Relaxed structures from a DFT study of C substituting for Si at the coincidence interface of tetragonal MoSi2(110) with N-terminated wurtzite AlN(000-1)

They can include metastable forms and reference structures, such as a clean host or a free molecule. Learned potentials proposed many of the starting structures, and made any amorphous part.

A periodic cell (Al36CMo27N36Si53), relaxed in r2SCAN with the first 30 atoms held:
153
Lattice="9.0347 0 0 4.4959 7.8367 0 1.1527 0.6486 26.192" pbc="T T T"
N 10.333 1.207 21.511
N 4.281 1.218 21.628
N 7.326 1.229 21.636
N 5.795 3.817 21.647
N 8.833 3.816 21.558
N 11.825 3.796 21.621
N 13.349 6.432 21.631
N 7.306 6.453 21.562
N 10.301 6.428 21.676
Al 10.304 2.911 22.219
Al 7.253 8.177 22.232
Al 4.296 2.95 22.343
Al 7.338 2.995 22.297
Al 8.756 5.531 22.294
Al 5.85 5.563 22.297
Al 11.84 5.551 22.33
Al 10.307 8.196 22.339
Al 13.354 8.193 22.272
Si 12.154 7.495 24.739
Mo 9.971 0.997 24.803
Si 7.702 2.291 24.816
Si 9.954 3.616 24.793
Mo 7.682 4.904 24.838
Si 5.426 6.222 24.814
Si 9.951 6.218 24.806
Si 7.698 7.517 24.796
Si 3.211 2.314 24.908
Si 5.39 3.575 24.898
Mo 12.213 4.898 24.947
Mo 5.437 1.001 24.951
Si 12.191 7.524 0.831
Si 0.882 0.973 0.89
Si 5.409 0.976 0.893
Mo 7.67 2.29 0.892
Si 5.419 3.601 0.891
Si 9.93 3.602 0.887
Si 3.137 4.899 0.888
Si 7.65 4.894 0.854
Mo 5.402 6.207 0.892
Mo 9.922 6.21 0.92
Si 7.664 7.514 0.889
Mo 3.149 2.287 0.96
Si 8.8 5.55 3.15
Si 11.035 6.843 3.149
Mo 4.287 0.319 3.182
Mo 8.802 0.319 3.16
Si 2.033 1.628 3.171
Si 6.554 1.63 3.154
Si 4.274 2.927 3.178
Si 8.781 2.924 3.155
Mo 6.537 4.237 3.167
Mo 11.053 4.237 3.174
Si 4.286 5.553 3.153
Si 6.518 6.841 3.162
Si 0.886 0.952 5.424
Si 5.401 0.952 5.428
Mo 3.149 2.279 5.439
Mo 7.664 2.258 5.429
Si 5.419 3.579 5.45
Si 9.931 3.576 5.407
Si 3.138 4.875 5.41
Si 7.641 4.871 5.426
Mo 5.395 6.192 5.422
Mo 9.918 6.17 5.43
Si 12.178 7.497 5.427
Si 7.668 7.497 5.451
Mo 4.256 0.288 7.654
Mo 8.802 0.301 7.694
Si 2.051 1.597 7.694
Si 6.53 1.597 7.745
Si 4.302 2.852 7.746
Si 8.763 2.905 7.663
Mo 6.523 4.214 7.688
Mo 11.063 4.202 7.685
Si 4.286 5.526 7.676
Si 8.763 5.537 7.697
Si 6.518 6.83 7.72
Si 11.01 6.849 7.682
Si 9.821 3.693 9.775
Si 3.202 4.748 9.828
Si 0.9 0.953 9.92
Mo 7.703 2.3 9.924
Mo 5.369 6.151 9.916
Mo 9.875 6.178 9.884
Si 12.051 7.536 9.854
Si 5.469 3.485 9.996
Si 7.745 7.451 10.006
Mo 3.251 2.144 10.092
Si 7.609 4.919 10.083
Si 5.575 0.828 10.849
Mo 10.286 2.777 11.959
Mo 11.825 5.851 11.968
Mo 8.669 0.376 12.089
Si 2.266 0.477 12.176
Si 3.739 3.498 12.192
Si 9.334 5.16 12.21
Si 7.829 2.829 12.3
Si 5.292 5.941 12.309
C 6.466 0.382 12.56
N 2.826 0.372 13.911
N 5.901 0.412 13.909
N 4.281 3.043 13.89
N 8.854 5.603 13.939
N 7.316 3.036 13.994
N 5.799 5.626 13.978
N 10.343 2.975 14.15
N 11.823 5.623 14.138
N 8.844 0.39 14.219
Al 4.33 1.282 14.495
Al 5.789 3.878 14.596
Al 7.345 6.469 14.575
Al 1.323 1.253 14.705
Al 7.362 1.283 14.707
Al 2.775 3.89 14.696
Al 8.86 3.873 14.691
Al 4.269 6.492 14.739
Al 10.34 6.498 14.655
N 4.337 1.25 16.421
N 5.811 3.861 16.483
N 7.32 6.462 16.47
N 10.315 6.494 16.542
N 1.326 1.235 16.581
N 7.315 1.268 16.573
N 2.816 3.865 16.572
N 8.816 3.87 16.558
N 4.306 6.46 16.601
Al 7.339 8.204 17.144
Al 4.316 2.976 17.169
Al 7.307 3.002 17.204
Al 10.341 2.986 17.181
Al 5.817 5.593 17.185
Al 8.82 5.612 17.189
Al 11.822 5.603 17.222
Al 10.309 8.224 17.202
Al 13.33 8.211 17.198
N 7.328 8.191 19.023
N 4.314 2.963 19.059
N 7.306 2.977 19.079
N 10.332 2.977 19.051
N 5.81 5.573 19.068
N 8.823 5.591 19.063
N 11.819 5.586 19.109
N 10.31 8.197 19.092
N 13.313 8.191 19.074
Al 1.308 1.224 19.647
Al 4.308 1.231 19.74
Al 7.324 1.235 19.747
Al 2.801 3.832 19.728
Al 5.803 3.838 19.747
Al 8.827 3.843 19.694
Al 4.303 6.452 19.74
Al 7.314 6.458 19.697
Al 10.314 6.455 19.775

A periodic cell (Al36CMo27N36Si53), relaxed in r2SCAN with the first 30 atoms held:
153
Lattice="9.0347 0 0 4.4959 7.8367 0 1.1527 0.6486 26.192" pbc="T T T"
N 10.333 1.207 21.511
N 4.281 1.218 21.628
N 7.326 1.229 21.636
N 5.795 3.817 21.647
N 8.833 3.816 21.558
N 11.825 3.796 21.621
N 13.349 6.432 21.631
N 7.306 6.453 21.562
N 10.301 6.428 21.676
Al 10.304 2.911 22.219
Al 7.253 8.177 22.232
Al 4.296 2.95 22.343
Al 7.338 2.995 22.297
Al 8.756 5.531 22.294
Al 5.85 5.563 22.297
Al 11.84 5.551 22.33
Al 10.307 8.196 22.339
Al 13.354 8.193 22.272
Si 12.154 7.495 24.739
Mo 9.971 0.997 24.803
Si 7.702 2.291 24.816
Si 9.954 3.616 24.793
Mo 7.682 4.904 24.838
Si 5.426 6.222 24.814
Si 9.951 6.218 24.806
Si 7.698 7.517 24.796
Si 3.211 2.314 24.908
Si 5.39 3.575 24.898
Mo 12.213 4.898 24.947
Mo 5.437 1.001 24.951
Si 12.173 7.573 0.834
Si 0.861 1.024 0.892
Si 5.39 1.025 0.896
Mo 7.652 2.338 0.903
Si 5.402 3.652 0.896
Si 9.911 3.652 0.892
Si 3.116 4.947 0.893
Si 7.632 4.942 0.858
Mo 5.384 6.257 0.9
Mo 9.905 6.258 0.93
Si 7.648 7.563 0.894
Mo 3.132 2.334 0.967
Mo 4.252 0.416 3.198
Mo 8.764 0.416 3.178
Si 1.995 1.726 3.175
Si 6.519 1.729 3.166
Si 4.237 3.023 3.18
Si 8.745 3.025 3.175
Mo 6.502 4.336 3.183
Mo 11.015 4.331 3.192
Si 4.248 5.65 3.157
Si 8.765 5.645 3.172
Si 6.483 6.938 3.156
Si 10.993 6.938 3.159
Si 0.828 1.103 5.425
Si 5.351 1.092 5.449
Si 5.368 3.726 5.445
Si 3.073 5.01 5.411
Mo 5.344 6.334 5.435
Si 7.616 7.635 5.444
Si 12.115 7.649 5.433
Mo 3.101 2.409 5.454
Mo 7.609 2.411 5.463
Si 9.885 3.724 5.473
Si 7.585 5.015 5.474
Mo 9.856 6.322 5.465
Si 4.174 5.821 7.583
Mo 4.212 0.478 7.732
Mo 8.74 0.478 7.677
Si 1.969 1.788 7.693
Si 4.241 2.991 7.685
Si 8.695 3.111 7.737
Mo 6.425 4.413 7.715
Mo 10.999 4.397 7.724
Si 6.453 7.007 7.735
Si 10.935 7.001 7.739
Si 6.484 1.803 7.773
Si 8.704 5.698 7.757
Si 4.109 4.508 9.517
Si 9.8 1.235 9.885
Mo 7.65 2.425 9.927
Si 9.836 3.957 9.906
Si 12.046 7.549 9.904
Si 5.341 1.205 10.035
Mo 9.742 6.442 10.037
Mo 5.364 6.573 10.04
Si 7.631 7.611 9.952
Mo 3.057 2.396 10.071
Si 7.293 4.902 10.181
C 6.426 3.612 11.623
Mo 11.986 5.37 11.781
Mo 10.191 2.748 11.981
Mo 13.228 8.096 12.019
Si 2.248 0.478 12.068
Si 4.422 3.182 12.067
Si 9.456 5.124 12.233
Si 5.543 5.269 12.174
Si 10.787 7.638 12.209
Si 7.74 2.652 12.457
N 7.329 8.041 13.805
N 4.424 2.808 13.868
N 5.88 5.412 13.937
N 8.92 5.419 13.959
N 11.92 5.395 14.044
N 10.351 7.969 13.952
N 10.412 2.804 14.105
N 13.361 8.004 14.138
N 7.416 2.77 14.188
Al 4.357 1.058 14.504
Al 7.395 6.309 14.526
Al 1.332 1.066 14.647
Al 2.891 3.679 14.613
Al 7.361 1.006 14.718
Al 5.889 3.678 14.654
Al 8.936 3.691 14.715
Al 4.349 6.269 14.664
Al 10.428 6.253 14.678
N 4.358 1.107 16.428
N 7.361 6.334 16.439
N 1.348 1.096 16.535
N 2.868 3.712 16.52
N 5.853 3.722 16.52
N 10.375 6.329 16.548
N 7.344 1.091 16.582
N 8.87 3.734 16.574
N 4.353 6.313 16.552
Al 7.358 8.074 17.133
Al 4.353 2.84 17.172
Al 7.356 2.848 17.192
Al 10.392 2.851 17.164
Al 5.862 5.466 17.176
Al 8.857 5.48 17.183
Al 11.881 5.45 17.205
Al 10.333 8.071 17.203
Al 13.365 8.06 17.184
N 10.361 2.9 19.039
N 7.342 8.118 19.014
N 4.334 2.888 19.061
N 7.331 2.895 19.074
N 5.834 5.501 19.063
N 8.84 5.519 19.059
N 11.847 5.506 19.098
N 10.325 8.116 19.093
N 13.337 8.111 19.064
Al 1.325 1.155 19.646
Al 4.324 1.16 19.738
Al 7.343 1.16 19.741
Al 2.823 3.761 19.729
Al 5.828 3.768 19.74
Al 8.848 3.771 19.685
Al 4.325 6.381 19.739
Al 7.333 6.392 19.696
Al 10.336 6.38 19.77

A periodic cell (Al36CMo27N36Si53), relaxed in r2SCAN with the first 30 atoms held:
153
Lattice="9.0347 0 0 4.4959 7.8367 0 1.1527 0.6486 26.192" pbc="T T T"
N 10.333 1.207 21.511
N 4.281 1.218 21.628
N 7.326 1.229 21.636
N 5.795 3.817 21.647
N 8.833 3.816 21.558
N 11.825 3.796 21.621
N 13.349 6.432 21.631
N 7.306 6.453 21.562
N 10.301 6.428 21.676
Al 10.304 2.911 22.219
Al 7.253 8.177 22.232
Al 4.296 2.95 22.343
Al 7.338 2.995 22.297
Al 8.756 5.531 22.294
Al 5.85 5.563 22.297
Al 11.84 5.551 22.33
Al 10.307 8.196 22.339
Al 13.354 8.193 22.272
Si 12.154 7.495 24.739
Mo 9.971 0.997 24.803
Si 7.702 2.291 24.816
Si 9.954 3.616 24.793
Mo 7.682 4.904 24.838
Si 5.426 6.222 24.814
Si 9.951 6.218 24.806
Si 7.698 7.517 24.796
Si 3.211 2.314 24.908
Si 5.39 3.575 24.898
Mo 12.213 4.898 24.947
Mo 5.437 1.001 24.951
Si 12.182 7.565 0.833
Si 0.871 1.016 0.89
Si 5.4 1.018 0.893
Mo 7.662 2.331 0.9
Si 5.411 3.644 0.894
Si 9.92 3.644 0.892
Si 3.126 4.94 0.891
Si 7.642 4.935 0.856
Mo 5.394 6.25 0.896
Mo 9.915 6.251 0.926
Si 7.657 7.555 0.894
Mo 3.142 2.327 0.963
Mo 4.269 0.401 3.192
Mo 8.783 0.4 3.17
Si 2.011 1.711 3.17
Si 6.537 1.714 3.164
Si 4.256 3.009 3.175
Si 8.763 3.01 3.173
Mo 6.519 4.323 3.176
Mo 11.034 4.317 3.185
Si 4.265 5.636 3.153
Si 8.783 5.63 3.167
Si 6.502 6.923 3.154
Si 11.012 6.924 3.156
Si 0.853 1.079 5.419
Si 5.379 1.071 5.446
Mo 3.125 2.389 5.442
Mo 7.636 2.387 5.448
Si 5.399 3.705 5.433
Si 3.104 4.994 5.406
Mo 5.368 6.312 5.429
Si 7.641 7.614 5.441
Si 12.141 7.629 5.43
Si 9.913 3.704 5.464
Si 7.614 4.993 5.471
Mo 9.886 6.304 5.452
Si 4.217 5.791 7.609
Mo 4.236 0.454 7.71
Mo 8.756 0.466 7.676
Si 1.991 1.757 7.688
Si 4.263 2.967 7.656
Si 8.74 3.089 7.71
Mo 6.482 4.373 7.701
Mo 11.037 4.372 7.699
Si 6.493 6.979 7.716
Si 10.97 6.98 7.73
Si 6.509 1.776 7.778
Si 8.747 5.677 7.75
Si 4.174 4.424 9.523
Si 9.833 1.124 9.897
Mo 7.71 2.379 9.93
Si 9.879 3.902 9.866
Si 12.089 7.503 9.908
Si 5.347 1.277 10.037
Mo 3.006 2.382 10.039
Mo 5.432 6.436 9.958
Mo 9.792 6.444 10.02
Si 7.666 7.603 9.994
Si 7.522 4.976 10.064
C 5.97 2.124 11.649
Mo 11.882 5.345 11.742
Mo 10.178 2.723 11.968
Mo 13.293 8.01 12.037
Si 2.28 0.479 12.123
Si 4.385 3.099 12.162
Si 9.371 5.103 12.195
Si 5.301 5.462 12.219
Si 10.781 8.047 12.199
Si 7.689 2.423 12.402
N 5.827 5.421 13.944
N 8.87 5.446 13.927
N 7.322 8.065 13.863
N 4.334 2.835 13.955
N 11.848 5.415 14.015
N 10.332 8.039 13.96
N 7.357 2.813 14.097
N 10.355 2.811 14.108
N 13.343 8.008 14.176
Al 7.348 6.322 14.528
Al 4.328 1.085 14.57
Al 2.81 3.709 14.64
Al 10.376 6.301 14.636
Al 7.349 1.045 14.729
Al 1.308 1.079 14.668
Al 5.837 3.693 14.655
Al 8.88 3.714 14.675
Al 4.287 6.276 14.68
N 7.327 6.346 16.442
N 4.333 1.122 16.47
N 2.828 3.735 16.535
N 5.827 3.735 16.521
N 8.831 3.749 16.548
N 10.341 6.355 16.523
N 1.324 1.111 16.552
N 7.322 1.12 16.585
N 4.314 6.32 16.563
Al 7.33 8.084 17.148
Al 4.32 2.861 17.181
Al 7.329 2.871 17.201
Al 10.352 2.868 17.163
Al 5.83 5.479 17.178
Al 8.829 5.495 17.169
Al 11.838 5.47 17.21
Al 10.313 8.087 17.21
Al 13.34 8.074 17.186
N 10.34 2.91 19.039
N 7.325 8.125 19.024
N 4.316 2.899 19.067
N 7.315 2.905 19.078
N 5.816 5.51 19.065
N 8.826 5.527 19.051
N 11.826 5.516 19.1
N 10.313 8.125 19.098
N 13.32 8.118 19.066
Al 1.308 1.163 19.647
Al 4.31 1.168 19.738
Al 7.33 1.169 19.744
Al 2.804 3.77 19.729
Al 5.811 3.777 19.743
Al 8.833 3.782 19.687
Al 4.309 6.388 19.74
Al 7.319 6.397 19.696
Al 10.318 6.389 19.772

A periodic cell (Al36Mo27N36Si54), relaxed in r2SCAN with the first 30 atoms held:
153
Lattice="9.0347 0 0 4.4959 7.8367 0 1.1527 0.6486 26.192" pbc="T T T"
N 10.333 1.207 21.511
N 4.281 1.218 21.628
N 7.326 1.229 21.636
N 5.795 3.817 21.647
N 8.833 3.816 21.558
N 11.825 3.796 21.621
N 13.349 6.432 21.631
N 7.306 6.453 21.562
N 10.301 6.428 21.676
Al 10.304 2.911 22.219
Al 7.253 8.177 22.232
Al 4.296 2.95 22.343
Al 7.338 2.995 22.297
Al 8.756 5.531 22.294
Al 5.85 5.563 22.297
Al 11.84 5.551 22.33
Al 10.307 8.196 22.339
Al 13.354 8.193 22.272
Si 12.154 7.495 24.739
Mo 9.971 0.997 24.803
Si 7.702 2.291 24.816
Si 9.954 3.616 24.793
Mo 7.682 4.904 24.838
Si 5.426 6.222 24.814
Si 9.951 6.218 24.806
Si 7.698 7.517 24.796
Si 3.211 2.314 24.908
Si 5.39 3.575 24.898
Mo 12.213 4.898 24.947
Mo 5.437 1.001 24.951
Si 7.652 4.903 0.842
Si 12.192 7.532 0.821
Si 0.883 0.983 0.877
Si 5.411 0.986 0.881
Mo 7.672 2.299 0.883
Si 5.42 3.61 0.881
Si 9.931 3.611 0.879
Si 3.138 4.908 0.878
Mo 5.403 6.216 0.882
Mo 9.924 6.22 0.909
Si 7.665 7.523 0.881
Mo 3.151 2.296 0.95
Mo 8.804 0.335 3.141
Si 6.554 1.646 3.135
Si 8.785 2.943 3.134
Mo 6.539 4.255 3.147
Si 4.287 5.569 3.134
Si 8.802 5.565 3.132
Si 6.518 6.856 3.136
Si 11.036 6.861 3.128
Mo 4.287 0.338 3.163
Si 2.033 1.646 3.153
Si 4.275 2.945 3.156
Mo 11.055 4.253 3.159
Si 0.89 0.977 5.397
Si 5.404 0.979 5.411
Mo 3.157 2.3 5.422
Mo 7.674 2.282 5.392
Si 5.419 3.606 5.401
Si 9.935 3.604 5.383
Si 3.142 4.903 5.391
Si 7.647 4.895 5.42
Mo 5.399 6.217 5.397
Mo 9.918 6.206 5.402
Si 7.665 7.518 5.384
Si 12.185 7.521 5.391
Mo 8.802 0.33 7.64
Si 8.783 2.939 7.636
Mo 6.555 4.257 7.606
Si 11.047 6.849 7.63
Mo 4.278 0.32 7.655
Si 2.045 1.634 7.664
Si 6.563 1.681 7.653
Si 4.298 2.938 7.733
Mo 11.05 4.257 7.657
Si 4.319 5.54 7.672
Si 8.765 5.565 7.67
Si 6.517 6.855 7.683
Si 5.453 0.864 9.708
Si 9.854 3.714 9.756
Si 3.335 4.687 9.767
Si 0.908 0.949 9.874
Mo 7.756 2.275 9.878
Si 7.519 4.873 9.944
Mo 9.872 6.219 9.921
Mo 5.383 6.25 9.896
Si 12.147 7.486 9.884
Mo 3.142 2.196 9.972
Si 7.69 7.412 10.068
Si 5.606 2.486 11.218
Mo 10.306 2.765 11.924
Mo 11.867 5.765 11.932
Mo 8.796 0.337 12.06
Si 2.294 0.459 12.194
Si 9.397 5.131 12.221
Si 6.258 0.34 12.286
Si 3.842 3.489 12.28
Si 5.336 5.87 12.294
Si 7.837 2.612 12.355
N 8.854 5.548 13.935
N 7.321 8.179 13.933
N 5.807 0.363 14.036
N 4.244 3.018 14.005
N 7.323 2.96 14.027
N 5.815 5.572 13.984
N 10.347 2.943 14.136
N 11.819 5.587 14.142
N 13.333 8.179 14.223
Al 4.294 1.257 14.6
Al 5.798 3.831 14.626
Al 7.349 6.431 14.579
Al 1.307 1.219 14.705
Al 7.334 1.205 14.734
Al 8.855 3.823 14.692
Al 2.751 3.872 14.748
Al 4.276 6.444 14.728
Al 10.328 6.45 14.685
N 4.311 1.231 16.497
N 5.809 3.83 16.508
N 7.317 6.436 16.476
N 1.315 1.21 16.585
N 7.304 1.227 16.595
N 2.798 3.843 16.61
N 8.809 3.838 16.561
N 4.303 6.426 16.602
N 10.308 6.457 16.567
Al 4.306 2.961 17.199
Al 7.303 2.967 17.212
Al 10.327 2.957 17.199
Al 5.814 5.566 17.19
Al 8.812 5.579 17.199
Al 11.818 5.582 17.24
Al 7.319 8.175 17.168
Al 10.294 8.192 17.222
Al 13.323 8.177 17.201
N 7.316 8.174 19.04
N 4.308 2.953 19.081
N 7.302 2.959 19.086
N 10.325 2.96 19.063
N 5.807 5.558 19.073
N 8.816 5.574 19.071
N 11.815 5.573 19.122
N 10.303 8.179 19.108
N 13.309 8.174 19.078
Al 1.3 1.209 19.653
Al 4.301 1.217 19.744
Al 7.32 1.218 19.749
Al 2.795 3.82 19.734
Al 8.821 3.828 19.699
Al 4.301 6.438 19.744
Al 7.309 6.442 19.702
Al 5.802 3.825 19.752
Al 10.308 6.44 19.78

A periodic cell (Al36CMo27N36Si53), relaxed in r2SCAN with the first 30 atoms held:
153
Lattice="9.0347 0 0 4.4959 7.8367 0 1.1527 0.6486 26.192" pbc="T T T"
N 10.333 1.207 21.511
N 4.281 1.218 21.628
N 7.326 1.229 21.636
N 5.795 3.817 21.647
N 8.833 3.816 21.558
N 11.825 3.796 21.621
N 13.349 6.432 21.631
N 7.306 6.453 21.562
N 10.301 6.428 21.676
Al 10.304 2.911 22.219
Al 7.253 8.177 22.232
Al 4.296 2.95 22.343
Al 7.338 2.995 22.297
Al 8.756 5.531 22.294
Al 5.85 5.563 22.297
Al 11.84 5.551 22.33
Al 10.307 8.196 22.339
Al 13.354 8.193 22.272
Si 12.154 7.495 24.739
Mo 9.971 0.997 24.803
Si 7.702 2.291 24.816
Si 9.954 3.616 24.793
Mo 7.682 4.904 24.838
Si 5.426 6.222 24.814
Si 9.951 6.218 24.806
Si 7.698 7.517 24.796
Si 3.211 2.314 24.908
Si 5.39 3.575 24.898
Mo 12.213 4.898 24.947
Mo 5.437 1.001 24.951
Si 12.207 7.506 0.832
Si 0.898 0.955 0.889
Si 5.422 0.959 0.892
Mo 7.686 2.272 0.895
Si 5.434 3.584 0.895
Si 9.946 3.585 0.891
Si 3.154 4.881 0.891
Si 7.664 4.876 0.855
Mo 5.417 6.19 0.898
Mo 9.937 6.194 0.922
Si 7.68 7.497 0.892
Mo 3.165 2.271 0.965
Si 6.581 1.594 3.15
Si 11.065 6.808 3.146
Mo 4.316 0.285 3.188
Mo 8.832 0.283 3.167
Si 2.064 1.595 3.176
Si 4.303 2.895 3.189
Si 8.813 2.889 3.155
Mo 6.566 4.202 3.174
Mo 11.083 4.204 3.183
Si 4.315 5.515 3.167
Si 8.83 5.516 3.151
Si 6.547 6.805 3.166
Si 0.939 0.892 5.429
Si 5.442 0.906 5.438
Mo 7.713 2.209 5.426
Si 9.977 3.528 5.404
Si 7.686 4.818 5.428
Mo 5.446 6.136 5.442
Mo 9.957 6.133 5.434
Si 12.227 7.441 5.416
Si 7.705 7.45 5.447
Mo 3.196 2.217 5.453
Si 5.47 3.531 5.47
Si 3.17 4.819 5.46
Si 8.864 2.731 7.61
Si 8.823 5.554 7.649
Mo 4.354 0.231 7.71
Mo 8.868 0.217 7.669
Si 2.114 1.541 7.731
Si 6.589 1.542 7.711
Si 4.339 2.844 7.749
Mo 6.6 4.154 7.691
Mo 11.083 4.152 7.695
Si 4.344 5.434 7.705
Si 11.094 6.765 7.685
Si 6.577 6.747 7.772
Si 8.92 4.102 9.521
Si 0.99 1.019 9.905
Mo 7.663 2.102 9.927
Si 3.212 4.62 9.856
Mo 5.377 6.143 9.921
Si 12.284 7.412 9.894
Si 5.43 0.918 10.02
Mo 3.293 2.072 10.023
Mo 10.087 6.137 10.038
Si 7.747 7.232 10.031
Si 5.57 3.542 10.058
C 7.13 6.378 11.649
Mo 10.224 3.156 11.746
Mo 8.823 0.501 12.037
Mo 11.942 5.795 11.959
Si 2.313 0.457 12.182
Si 7.767 2.972 12.234
Si 3.736 3.412 12.171
Si 8.716 5.406 12.182
Si 10.818 8.039 12.165
Si 5.402 6.084 12.385
N 5.767 0.44 13.901
N 2.758 0.461 13.944
N 4.223 3.066 13.907
N 7.253 3.074 13.961
N 10.279 3.09 14.021
N 8.754 5.676 13.979
N 5.722 5.696 14.077
N 11.772 5.697 14.106
N 8.783 0.486 14.179
Al 4.267 1.325 14.546
Al 5.728 3.927 14.598
Al 2.721 3.957 14.649
Al 10.266 6.543 14.649
Al 7.263 6.559 14.641
Al 7.26 1.323 14.659
Al 1.255 1.37 14.655
Al 8.794 3.926 14.662
Al 13.235 6.583 14.744
N 1.276 1.3 16.546
N 4.284 1.292 16.456
N 7.256 1.301 16.541
N 2.769 3.908 16.541
N 5.766 3.899 16.487
N 8.771 3.907 16.536
N 7.272 6.517 16.514
N 10.27 6.525 16.535
N 4.254 6.516 16.603
Al 2.784 0.424 17.156
Al 8.788 0.431 17.181
Al 4.268 3.022 17.168
Al 7.262 3.033 17.188
Al 10.298 3.037 17.174
Al 5.765 5.633 17.184
Al 8.776 5.647 17.19
Al 11.779 5.642 17.214
Al 10.262 8.257 17.201
N 10.309 3.004 19.045
N 7.295 8.22 19.03
N 4.286 2.99 19.059
N 7.282 2.997 19.07
N 5.781 5.595 19.069
N 8.798 5.612 19.064
N 11.794 5.608 19.104
N 10.285 8.217 19.092
N 13.288 8.221 19.064
Al 10.315 1.251 19.649
Al 4.284 1.254 19.737
Al 7.3 1.255 19.744
Al 5.781 3.859 19.743
Al 8.803 3.863 19.692
Al 11.813 3.856 19.728
Al 7.289 6.48 19.694
Al 13.314 6.477 19.735
Al 10.291 6.474 19.774

A periodic cell (Al36Mo27N36Si54), relaxed in r2SCAN with the first 30 atoms held:
153
Lattice="9.0347 0 0 4.4959 7.8367 0 1.1527 0.6486 26.192" pbc="T T T"
N 10.333 1.207 21.511
N 4.281 1.218 21.628
N 7.326 1.229 21.636
N 5.795 3.817 21.647
N 8.833 3.816 21.558
N 11.825 3.796 21.621
N 13.349 6.432 21.631
N 7.306 6.453 21.562
N 10.301 6.428 21.676
Al 10.304 2.911 22.219
Al 7.253 8.177 22.232
Al 4.296 2.95 22.343
Al 7.338 2.995 22.297
Al 8.756 5.531 22.294
Al 5.85 5.563 22.297
Al 11.84 5.551 22.33
Al 10.307 8.196 22.339
Al 13.354 8.193 22.272
Si 12.154 7.495 24.739
Mo 9.971 0.997 24.803
Si 7.702 2.291 24.816
Si 9.954 3.616 24.793
Mo 7.682 4.904 24.838
Si 5.426 6.222 24.814
Si 9.951 6.218 24.806
Si 7.698 7.517 24.796
Si 3.211 2.314 24.908
Si 5.39 3.575 24.898
Mo 12.213 4.898 24.947
Mo 5.437 1.001 24.951
Si 7.654 4.91 0.844
Si 12.193 7.538 0.822
Si 0.885 0.989 0.878
Si 5.413 0.992 0.882
Mo 7.674 2.305 0.883
Si 5.422 3.617 0.881
Si 9.932 3.617 0.879
Si 3.14 4.914 0.879
Mo 5.405 6.223 0.883
Mo 9.927 6.226 0.909
Si 7.667 7.529 0.882
Mo 3.153 2.302 0.952
Mo 8.807 0.347 3.143
Si 6.561 1.661 3.135
Si 8.789 2.955 3.139
Mo 6.543 4.269 3.148
Si 4.29 5.581 3.132
Si 8.808 5.58 3.134
Si 6.525 6.872 3.14
Si 11.04 6.872 3.132
Mo 4.295 0.348 3.165
Si 2.037 1.658 3.152
Si 4.281 2.959 3.158
Mo 11.057 4.268 3.16
Si 0.89 0.998 5.395
Si 5.414 1.002 5.387
Mo 3.159 2.315 5.408
Mo 7.679 2.303 5.399
Si 5.433 3.627 5.425
Si 9.934 3.618 5.394
Si 3.142 4.918 5.384
Si 7.661 4.916 5.399
Mo 5.404 6.239 5.393
Mo 9.921 6.221 5.418
Si 7.676 7.541 5.416
Si 12.185 7.542 5.398
Mo 8.814 0.356 7.642
Si 2.032 1.669 7.636
Mo 6.525 4.263 7.608
Si 4.295 5.582 7.633
Mo 4.302 0.365 7.658
Si 6.561 1.666 7.692
Si 4.314 2.953 7.677
Si 8.759 2.98 7.678
Mo 11.063 4.26 7.657
Si 8.783 5.583 7.726
Si 6.519 6.842 7.657
Si 11.031 6.887 7.664
Si 3.222 4.809 9.747
Si 7.637 7.65 9.727
Si 9.739 3.836 9.776
Si 0.931 1.03 9.887
Mo 3.204 2.295 9.939
Mo 7.701 2.273 9.909
Si 5.561 3.643 9.948
Mo 5.329 6.242 9.866
Si 12.166 7.574 9.874
Mo 9.941 6.317 9.954
Si 5.397 1.104 10.117
Si 7.504 5.963 11.175
Mo 10.264 2.759 11.931
Mo 11.819 5.757 11.921
Mo 8.829 0.332 12.058
Si 2.332 0.311 12.245
Si 3.755 3.418 12.186
Si 10.792 8.049 12.229
Si 7.77 2.621 12.322
Si 9.296 5.058 12.311
Si 5.271 5.87 12.323
N 4.258 2.971 13.903
N 7.295 2.936 14.016
N 8.856 5.499 14.033
N 5.78 5.551 13.998
N 7.292 8.147 13.996
N 10.278 8.169 13.972
N 10.328 2.91 14.14
N 11.805 5.569 14.133
N 13.312 8.161 14.223
Al 4.283 1.228 14.576
Al 5.772 3.802 14.604
Al 7.331 6.393 14.611
Al 1.286 1.193 14.721
Al 7.304 1.182 14.706
Al 2.754 3.836 14.69
Al 8.836 3.767 14.727
Al 4.251 6.43 14.746
Al 10.32 6.432 14.7
N 4.304 1.213 16.48
N 5.793 3.81 16.493
N 7.303 6.412 16.5
N 1.299 1.191 16.596
N 7.286 1.207 16.577
N 2.795 3.821 16.574
N 8.797 3.808 16.585
N 4.29 6.41 16.61
N 10.302 6.443 16.575
Al 4.294 2.942 17.189
Al 7.284 2.944 17.211
Al 10.327 2.939 17.197
Al 5.8 5.543 17.195
Al 8.804 5.558 17.203
Al 11.809 5.556 17.234
Al 7.31 8.158 17.165
Al 10.283 8.177 17.224
Al 13.306 8.164 17.203
N 7.312 8.165 19.039
N 4.302 2.943 19.073
N 7.293 2.947 19.086
N 10.325 2.952 19.062
N 5.799 5.546 19.077
N 8.812 5.563 19.075
N 11.81 5.56 19.118
N 10.297 8.17 19.108
N 13.3 8.165 19.08
Al 1.295 1.2 19.651
Al 4.295 1.209 19.743
Al 2.791 3.81 19.735
Al 8.816 3.817 19.696
Al 4.294 6.429 19.743
Al 7.304 6.433 19.701
Al 7.313 1.209 19.751
Al 5.795 3.814 19.752
Al 10.304 6.43 19.779
